DFT results

We ran r2SCAN+rVV10 on clean beta-phase Si₃N₄(0001) substrate after O₂ adsorption (coverage 0.67 per nm², reacted: split into O (on N and Si) and O (on Si), 1 O-O bond opened) (remark: not checked against measurements; the surface is metastable, as it has a lower form; other products may be lower) and found that its adsorption energy with surface reaction, referenced to the gas-phase molecule (exothermic negative) is -2.65 eV. When Ta(NMe2)5 adsorbed on bare α-Al2O3(0001) (coverage 0.73 per nm², reacted: split into TaC8H24N4 (on Al and O) and C2H6N (on Al), 1 Ta-N bond opened) is calculated with rev-vdW-DF2//r2SCAN+rVV10 (remark: not checked against measurements; other products may be lower), the adsorption energy with surface reaction, referenced to the gas-phase molecule (exothermic negative) is -3.78 eV. When WCl₆ on the bare cobalt (0001) surface (coverage 1.19 per nm², reacted: split into WCl4 (on Co) and 2 × Cl (on Co), 2 W-Cl bonds opened) is calculated with r2SCAN+rVV10 (remark: this method missed its lab check; other products may be lower), the adsorption energy with surface reaction, referenced to the gas-phase molecule (exothermic negative) is -5.79 eV. When SiCl₄ adsorbed on the clean InAs(110) surface (coverage 0.64 per nm², reacted: split into SiCl3 (on As) and Cl (on In), 1 Si-Cl bond opened) is calculated with ωB97M-V//r2SCAN+rVV10 (remark: the same calculation in r2SCAN+rVV10 missed its lab check; other products may be lower), the adsorption energy with surface reaction, referenced to the gas-phase molecule (exothermic negative) is -1.36 eV. We ran r2SCAN+rVV10 on AlMe3 adsorbed on bare W(110) (coverage 0.88 per nm², reacted: split into AlCH3 (on W) and 2 × CH3 (on W), 2 Al-C bonds opened) (remark: this method missed its lab check; counts from the monomer, though the vapour can be largely dimers; other products may be lower) and found that its adsorption energy with surface reaction, referenced to the gas-phase molecule (exothermic negative) is -3.79 eV. When NF3 adsorbed on bare monoclinic HfO2(-111) (coverage 0.76 per nm², reacted: split into NO (with O from the surface, unbound) and 3 × F (on Hf), 3 F-N bonds opened) is calculated with r2SCAN+rVV10 (remark: not checked against measurements; other products may be lower), the adsorption energy with surface reaction, referenced to the gas-phase molecule (exothermic negative) is -6.27 eV. When H₂O₂/chlorinated rutile-TiO₂(110) (Cl_t 2.6 nm⁻², Cl_br 2.6 nm⁻²) (coverage 0.87 per nm², reacted: split into OH (on Ti) and OH (on Cl), 1 O-O bond opened) is calculated with HSE06-D3//r2SCAN+rVV10 (remark: not checked against measurements; depends on the slab's thickness; other products may be lower), the adsorption energy with surface reaction, referenced to the gas-phase molecule (exothermic negative) is -2.01 eV. When CF2 adsorbed on α-cristobalite SiO2(101) with 4.9 single silanols per nm² (coverage 0.61 per nm², reacted: CHOF2 (with OH from the surface, on Si)) is calculated with ωB97M-V//r2SCAN+rVV10 (remark: the same calculation in r2SCAN+rVV10 missed its lab check; other products may be lower), the adsorption energy with surface reaction, referenced to the gas-phase molecule (exothermic negative) is -1.39 eV.